1. SnAuYb in P-6m2: r2SCAN+rVV10 modulus of rigidity 40 GPa, elastic modulus 103 GPa